Simulation summary

## tetragonal EuAgSi2 [I41/amd]
PBE+U results
volume: 20.7 Å³/atom

## cubic ordered Mo0.625W0.375 [Im-3m]
GGA-PBE results
volume: 15.9 Å³/atom

## 1T-SnSSe
LDA results
volume: 23.2 Å³/atom

## tetragonal ordered Sc0.6Ga0.4N [I4/mmm]
PET-MAD-S 1.6 (machine-learned potential) results
volume: 10.6 Å³/atom